We ran GW (G₀W₀@PBE) on Sc2Zn2O5 (space group No. 164) and found that its calculated E_g is 3.81 eV. We ran HSE06 on Pb3BeS2Se2 (space group No. 160) and found that its calculated E_g is 0.00 eV. We ran HSE06+D3 on C3ClN (space group No. 11) and found that its calculated E_g is 5.16 eV. We ran HSE06 on CaLaZn (space group No. 107) and found that its calculated E_g is 0.00 eV. When Ag2SnCl6 (space group No. 148) (-3% (0001) biaxial strain) is calculated with DD-PBE0, the calculated E_g is 3.90 eV. We ran HSE06 on Ga4C2SSe (space group I-4) and found that its calculated E_g is 2.25 eV. We ran HSE06 on Sr2YScPd4Zn4 (space group No. 12) and found that its calculated E_g is 0.00 eV. When MgSiCo2 (space group No. 225) is calculated with WC, the calculated E_g is 0.00 eV.